Calculated properties

1. monoclinic MoMnC in P2$_1$/c, element: C, hole: whole: r2SCAN, with a whole hole (remark: may be 1 to 2 eV off in a magnet with no gap) energy of the first inflection in the carbon K-edge XANES in the full core-hole (FCH) approximation 282.9 eV, C K-edge first-peak energy with a full core hole 286.5 eV, C K-edge XANES main peak position with a full core hole 286.5 eV